First-principles data

monoclinic BrCl₂NbO (C2/m, monoclinic) by r2SCAN+D3(BJ) -> mean distance from the Nb site to its 2 nearest neighbours 1.911 Å